gaseous Re(NMe2)⁻ (sextet, anion of: (dimethylamido)rhenium) was studied in ωB97M-V//ωB97X-D3(BJ), where its electronic energy difference E(quartet) − E(sextet) equals 0.53 eV. Within ωB97M-V//ωB97X-D3(BJ), gaseous Mo(PMe3)2⁺ (sextet, cation of: bis(trimethylphosphine)molybdenum) is found to have an electronic energy difference E(quartet) − E(sextet) of 0.68 eV. gaseous Fe(OAc)2⁺ (sextet, cation of: bis(acetato)iron) was studied in r²SCAN-D4//ωB97X-D3(BJ), where its electronic energy difference E(quartet) − E(sextet) equals 0.12 eV. gaseous Mo(C2H4)⁺ (sextet, cation of: (ethylene)molybdenum) was studied in PBE0-D3(BJ)//ωB97X-D3(BJ), where its electronic energy difference E(quartet) − E(sextet) equals 0.53 eV.